* Ti<sub>2</sub>C [P-3m1], neutral interstitial C, 27-atom cell, Ti-rich growth conditions: DFT-LDA (remark: doubtful: it includes the strain energy of another functional's geometry) ΔE<sub>f</sub> -0.08 eV
* CaCo5Zn7 [C2], neutral Co vacancy (next to 3 Co and 7 Zn), 26-atom cell, from the pure elements: PET-OMat-S (machine-learned potential) ΔE<sub>f</sub> 1.11 eV
* In<sub>2</sub>BiSbTe<sub>4</sub> [P2/m], neutral In-on-Bi antisite defect, 32-atom supercell, elemental reference states: HSE06 hybrid DFT (remark: doubtful: it includes the strain energy of another functional's geometry) ΔE<sub>f</sub> -0.23 eV
* Sr<sub>2</sub>Pd<sub>4</sub>GeBi<sub>3</sub> [P-4m2], neutral Pd vacancy defect (site 2 of 3), 30-atom supercell, elemental reference states: r2SCAN meta-GGA ΔE<sub>f</sub> 0.68 eV
* Nb3VRu4 [P4/mmm], neutral Nb vacancy (12-fold site), 32-atom cell, from the pure elements: TM (remark: doubtful: it includes the strain energy of another functional's geometry) ΔE<sub>f</sub> 2.38 eV
* MgIn<sub>2</sub>Ga<sub>9</sub> [P4/mmm], neutral In vacancy defect, 24-atom supercell, elemental reference states: r2SCAN meta-GGA (remark: doubtful: it relaxed to a cell whose proportions differ from the given one's by over 8%) ΔE<sub>f</sub> 0.51 eV
* BaAg<sub>3</sub>Te<sub>3</sub> [R-3], neutral Te vacancy defect, 28-atom supercell, elemental reference states: HSE06 hybrid DFT (remark: doubtful: it includes the strain energy of another functional's geometry) ΔE<sub>f</sub> 0.08 eV
* Pd3Se4 [R-3m], neutral Se-on-Pd antisite (next to 6 Se), 28-atom cell, Pd-rich: optB88-vdW (remark: doubtful: it includes the strain energy of another functional's geometry) ΔE<sub>f</sub> 1.87 eV